Calculated properties

| crystal | symmetry | case | theory | remark | result |
|---|---|---|---|---|---|
| tetragonal Ga₂Zr₃ | #127 | +3% [100]/[001] shear strain | GGA-PBE | - | DOS within ~0.2 eV of E_F 1.104 states/eV per atom |
| tetragonal PdCoFe₂ | #123 | - | PET-OMat-S (machine-learned potential) | without LO-TO splitting | highest phonon wavenumber at q = 0 (without LO–TO splitting) 243 cm^-1 |
| rhombohedral AgNaBrI | #160 | - | PBE0@PBE | - | calculated bandgap 3.8 eV |
| rhombohedral MoCrN₂ | #166 | - | GGA-PBEsol | not the ground state | D_calc 7.902 g cm⁻³; mean nearest-neighbour distance 2.070 Å; lattice parameter a 2.926 Å; lattice constant c 14.96 Å; avg. NN distance at the Mo site (6 neighbors) 2.164 Å |